Within HSE, Mg6GeO8 in Fm-3m, No. 225 is found to have a computed bandgap energy of 6.19 eV.
Within r2SCAN+D3(BJ), ordered GaTe0.5S0.5 in P63mc, No. 186 is found to have a computed bandgap energy of 1.10 eV.
Within HSE, Ta2TiN in P4/nmm, No. 129 (in the TiV2N lattice) is found to have a computed bandgap energy of 0.00 eV.
RbKCl2 in Fm-3m was studied in revPBE0, where its computed bandgap energy equals 6.87 eV.
MgCa2NP in P4/mmm, No. 123 was studied in revPBE0, where its computed bandgap energy equals 1.04 eV.
Within r²SCAN, Sc4SiSe3 in I4/mmm, No. 139 (+2% uniaxial deformation along [100], cell otherwise fixed) is found to have a computed bandgap energy of 0.00 eV.
Au2Cs2TeSe5 in C2, No. 5 was studied in HSE, where its computed bandgap energy equals 1.85 eV.
Within TASK, GaInSe2I2 in Cm, No. 8 (+0.75% equibiaxial strain in (010)) is found to have a computed bandgap energy of 2.10 eV.
Within DFT-LDA, InMo in P21/m, No. 11 is found to have a computed bandgap energy of 0.00 eV.
GaAs in P42/mnm (+3.6% biaxial strain in the (001) plane, other dimensions held) was studied in r2SCAN0, where its computed bandgap energy equals 1.59 eV. When unstrained GaAs (cubic, F-43m) is measured, the band gap is 1.4 eV (298 K).
Within r²SCAN, AlZnNi3Sr in P2/m, No. 10 is found to have a computed bandgap energy of 0.00 eV.
Within GGA-PBEsol, Mg2Zn2HfSnO8 in C2/m is found to have a computed bandgap energy of 2.51 eV.
Within HSE, CuSn in Cmcm, No. 63 is found to have a computed bandgap energy of 0.00 eV.
MgCd2ZnSe4 in P-42m was studied in HSEsol, where its computed bandgap energy equals 2.08 eV.
beta-BeO was studied in DD-PBE0, where its computed bandgap energy equals 10.67 eV. Experiment gives BeO (P63mc) a band gap of 10.6 eV.
HgAgNaSiSeTe3 in P1, No. 1 was studied in HSEsol, where its computed bandgap energy equals 1.05 eV.